{"compound": "rock salt-type AlN:Be,Ti (16.7% Be, 16.7% Ti, relative to all cations)", "system": "zero external stress, random alloy modelled by one Al32Be8Ti8N48 SQS", "method": "r²SCAN+rVV10", "remark": "not checked against measurements", "unit-cell dimension a [angstrom]": 4.059}
{"compound": "zinc blende ZnO with Li on 4.17% of the cation sites and Al on 4.17% of the cation sites", "system": "stress-free, one quasi-random Zn44Li2Al2O48 cell", "method": "r²SCAN+rVV10", "remark": "not checked against measurements", "unit-cell dimension a [angstrom]": 4.522}